[PBEsol ΔSCF on r²SCAN+rVV10 geometries] HfO₂(1̄11) (monoclinic, fluorinated, F coverage 18.3 nm⁻²), surface Hf atom (bonded to 4 O and 4 F; 2.4 Å below the adsorbate-free surface's top heavy atom) beside reacted AlMe3 (split into CH3Al (on F) and C2H6 (with no bond to the surface)), adsorbate coverage of 0.76 per nm² (remark: its lab check passed, but had no case like this; the surface is metastable, as it has a lower form; its calibration, in a metal, may not carry over; other products may be lower; less sure, as electrons probably drifted into a level that the hole pulls down; less sure for a transition metal in a compound): core-level Hf 4f7/2 binding energy (from the vacuum level of the adsorbate-free surface, calibrated to one measured line) = 22.66 eV